Computed values

* Pt6La2Sb (space group C2/m): r2SCAN meta-GGA density of states at the Fermi level 0.39 per eV per atom
* NaNpTe2O8 (space group P-1): r2SCAN meta-GGA electron effective mass m_n* (density of states) 39 m0, N_c at 300 K 6.2e+21 per cm³, energy offset of the second conduction band from the first 0.33 eV, effective mass of holes 2.2 m0, hole DOS effective mass 3.8 m0, effective density of states at the valence band edge at 300 K 1.8e+20 per cm³
* Nb4CuS8 (space group P63/mmc): r2SCAN meta-GGA ε_2 at 0.5 eV excluding the intraband (Drude) term 33, ε_2 at 0.75 eV excluding the intraband (Drude) term 11, ε_2 at 1 eV excluding the intraband (Drude) term 4.4, ε_2 at 1.25 eV excluding the intraband (Drude) term 4.7, ε_2 at 1.5 eV excluding the intraband (Drude) term 2.2, ε_2 at 2 eV excluding the intraband (Drude) term 2.3
* PtY4PS2 (space group P2/m): r2SCAN meta-GGA (remark: metallic, and in good metals electrons carry most of the heat) K/μ 1.90, longitudinal wave speed c_L 4.97 km s⁻¹, transverse elastic wave velocity v_t 2.76 km s⁻¹, average elastic wave velocity v_m 3.08 km s⁻¹, Debye temperature T_D 324 K, minimum lattice thermal conductivity κ_min 0.73 W/(m·K)
* lead zirconium oxide (space group Cm): r2SCAN meta-GGA electric field gradient (EFG) V_zz at zirconium nuclei 3.76 ×10²¹ V/m², η_Q(Zr) 0.41, absolute value of eQV_zz/h at the zirconium nucleus 16.0 MHz, Zr NQR frequency ν_NQR (highest line) 4.66 MHz
* Ga2SeS2 (space group Cc): r2SCAN meta-GGA first-neighbor distance r(Ga–S) 2.21 Å, first-neighbor distance r(Ga–Se) 2.42 Å
* PuBe2RbCl8 (space group R-3): r²SCAN+rVV10 magnetic polarization J 0.20 T
* Ca2CoZnC (space group P4/mmm): r2SCAN meta-GGA volume-normalized absorption cross section of a small nanosphere in water (400–700 nm) 21 μm²/μm³, volume-normalized absorption cross section of a small nanosphere in water (700–1350 nm) 8.4 μm²/μm³